According to r²SCAN shifted to the HSE06 gap, Ba4BiScTi4O15 in Cmmm has a long-wavelength refractive index of 2.34, an electronic dielectric constant of 5.47, a real part of the complex refractive index at 589 nm of 2.44, a long-wavelength Δn of 0.015, an optical anisotropy Δn (589 nm) of 0.017 and an Abbe value of 17.
According to r²SCAN+rVV10 shifted to the HSE06 gap, Cl₆CsI in C2/c, #15 has a long-wavelength refractive index of 2.23, an electronic dielectric constant of 4.95, a real part of the complex refractive index at 589 nm of 2.44, a long-wavelength Δn of 0.023, an optical anisotropy Δn (589 nm) of 0.038 and an Abbe value of 6.3.